Crystal; Symmetry; Functional; Result
GaAlO3; R-3; r²SCAN; "crystallographic density D_x 5.30 g/cc; energy relative to competing phases 13 meV/atom; cohesion energy 5.68 eV atom⁻¹"
alpha-MgPd3; I4/mmm; r²SCAN; "rigidity modulus 43 GPa; tensile modulus 116 GPa"